DFT results

Hf6O [P-31c], neutral oxygen-site vacancy (VO), 42-site supercell by DFT-PBEsol → N(E) within ~0.4 eV of EF 0.657 states/eV per atom
BN [P-6m2], sheet, 4 layers by rev-vdW-DF2 (remark: doubtful) → E_vac − E_VBM 6.04 eV
InGaAl2O6 [Cm] by HSE06@PBE → computed widest band gap in the vicinity of the Fermi level 4.252 eV, computed HOMO-LUMO energy gap ΔEHL 4.252 eV
InSc2N3 [Immm] by DFT-HSE06 → computed widest band gap in the vicinity of the Fermi level 2.256 eV, computed HOMO-LUMO energy gap ΔEHL 2.256 eV
Sb2Te3(010) [Immm], 6.2 Å thin film by DFT-PBEsol → mean distance to the closest neighbouring atom 2.869 Å, film thickness t from the outermost nuclear positions 3.938 Å, smallest interatomic separation 2.774 Å
HgAs2O6(11-20) [P-31m], 9.9 Å thin film by DFT-PBEsol (remark: doubtful: it includes the strain energy of another functional's geometry) → E_surf 0.78 J/m^2
TiBrCl(100) [P4/nmm], 9.2 Å thin film by DFT-PBE (remark: doubtful: the cells may differ in a second way, such as a distortion that only some of them made, so their differences needn't come from the stated change) → E_vac − E_VBM 3.63 eV
NiFe2(110) [Cmme], 4.6 Å thin film by DFT-r2SCAN (remark: doubtful: the cells may differ in a second way, such as a distortion that only some of them made, so their differences needn't come from the stated change) → electron work function 4.36 eV
SnPbS3, free-standing 2D crystal by DFT-HSE06 (remark: doubtful) → CBM depth below vacuum 6.61 eV
MoNbS2Se2 [P-6m2], antimony incorporated on the molybdenum sublattice (SbMo), 1/4 substitution by rev-vdW-DF2 → N(E) within ~0.4 eV of EF 0.615 states/eV per atom
Sb2S3, free-standing 2D crystal, biaxially strained in-plane by -0.5% by DFT-PBE → CBM depth below vacuum 4.90 eV
ordered Al0.75Ga0.25P [P-43m] by DFT-r2SCAN → mean atomic volume 20.4 Å³ per atom
ordered GeS0.25Se0.75 [Pm], neutral antisite selenium on the germanium sublattice (SeGe) (site 3 of 4), 32-site supercell, all Δμ = 0 relative to the elemental phases by PET-OMat-S (machine-learned potential) (remark: doubtful: it includes the strain energy of another functional's geometry) → formation enthalpy 1.47 eV
FeB-type TiSi(010), 3.6 Å thin film by DFT-PBE → E_surf 1.94 J/m^2
HfSeS [P3m1], Al substituting for Hf (site 1 of 2), 1 in 8 by SevenNet-0+D3(BJ) (machine-learned potential) → substitution energy 2.06 eV
Ta6C2N [P312] by DFT-PBE → N(E) within ~0.4 eV of EF 0.341 states/eV per atom